Calculations on the reaction CNH2* → NH2* + C* on Si-terminated IrSi(011) (axes b < a < c) with rev-vdW-DF2 (remark: not checked against measurements) yield a ΔE$_{r}$ (each adsorbed species calculated separately) of 0.55 eV. With optB88-vdW//rev-vdW-DF2, we obtain for the dissociation of adsorbed BBB into adsorbed B2 and B on Ru(0001) (remark: not checked against measurements) a ΔE$_{r}$ (each adsorbed species calculated separately) of 0.34 eV. Calculations on the reaction CH3NHC* → CH3NC* + H* on Rh(111) with r2SCAN+rVV10//rev-vdW-DF2 (remark: not checked against measurements; the slab's lower magnetic state isn't used) yield a ΔE$_{r}$ (each adsorbed species calculated separately) of 0.31 eV. With r2SCAN+rVV10, we obtain for the reaction [C4H9O3P]H* + Ru(EtCp)2 → [C4H9O3P]Ru(EtCp)* + EtCpH (Ru(EtCp)2 = bis(ethylcyclopentadienyl)ruthenium) at a full inhibitor layer of butylphosphonic acid (bound by BuPO3H2 + OH* → PC4H10O3* + H2O; 4.7 per nm²), less one molecule per cell, on amorphous Ta2O5 with 4.7 OH per nm² (1.27 nm² cell) (remark: not checked against measurements; one patch of a glass that a learned potential made; the reference layer relaxed to a lower form; the slab has a lower form) an energy change of reaction from isolated reactants to adsorbed products of 0.27 eV.